DFT results

ordered Ga0.5Al0.5P [P3m1], (11-20) facet, thickness t = 5.8 Å / MACE-MPA-0 (machine-learned potential) / specific surface energy 0.73 J/m²
HfTiO4 [P21212], (010) surface, 5.1 Å film / GGA-PBEsol / specific surface energy 1.20 J/m²